First-principles data

| Compound | Symmetry | System | Functional | Remark | Result |
|---|---|---|---|---|---|
| BaZrO$_{3}$ (barium zirconate) | No. 221 | cubic perovskite structure, in tension along [111], other stresses relaxed | r²SCAN | not checked against measurements; approximate; only a few wavevectors were tested | σ$_{true}$ at first loss of stability (by phonon softening) 14.3 GPa; critical engineering tensile strain ε$_{c}$ for the first lattice instability 6.9 % |
| TiAl (titanium aluminide) | No. 123 | L10 structure, in biaxial tension in (001), equal strains in the plane, free along its normal | r²SCAN | not checked against measurements; run without spin, though a magnetic state lies lower at the highest stress; approximate; only a few wavevectors were tested | σ$_{true}$ at first loss of stability (by phonon softening) 8.35 GPa; equibiaxial engineering strain at the onset of instability 6.7 % |
| RuSi (ruthenium monosilicide) | No. 221 | in tension along [211], other stresses relaxed | r²SCAN | not checked against measurements; approximate; only a few wavevectors were tested | σ$_{true}$ at first loss of stability (by phonon softening) 15.2 GPa; critical engineering tensile strain ε$_{c}$ for the first lattice instability 7.1 % |
| TiN | Fm-3m | in compression along [100], other stresses relaxed | r²SCAN | not checked against measurements; approximate; only a few wavevectors were tested | σ$_{true}$ at first loss of stability (by phonon softening) 122.0 GPa |